{"formula": "polar Pca2₁ ZrO2 with cation-site fractions of 6.25% Gd and 6.25% Ta", "case": "fully relaxed, single Zr28Gd2Ta2O64 SQS", "xc": "r2SCAN+rVV10", "cell volume normalized per cation site [Å³]": 34.13, "avg. polar displacement of anions vs. ideal fluorite lattice sites [angstrom]": 0.286}
{"formula": "gaseous SiF(NHMe)", "case": "name: fluoro(methylamido)silicon", "xc": "r2SCAN-D4//ωB97X-D3(BJ)", "remark": "not checked against measurements", "ionisation energy (vertical) [eV]": 9.20, "first adiabatic ionization energy [eV]": 8.78}
{"formula": "a-InGaZnO4 at a low density of 5.24 g/cm³", "case": "O atom (bonded to 1 In and 2 Ga; 2.85 Å from the defect) at an O vacancy holding one H (charge +1; as H on metal; the missing O was bonded to 2 Ga and 1 Zn; nearest metals Ga at 1.8 Å, Ga at 1.9 Å, Zn at 2.6 Å, Zn at 3.0 Å and Zn at 3.2 Å)", "xc": "LAK on r2SCAN geometries", "remark": "such values missed their lab check; a learned potential made the glass", "¹⁷O QCC (C_Q) [MHz]": 6.41}
{"formula": "alpha-quartz silica", "sg": "P3221", "case": "Cd substitutional on Si (CdSi), net spin moment: 1 μB for charge +1, 0 μB for charge 0", "xc": "DD-r2SCAN", "remark": "it has rearranged away from the named sites; the same atoms are lower as another defect", "trap level Et − Ev (1+/0) [eV]": 3.22, "trap depth Ec − Et (1+/0) [eV]": 7.36}